[HSE06] Zr3Ru4Ga (R-3m), Sn substituting for Ga, 1 in 4: substitutional energy = -0.1 eV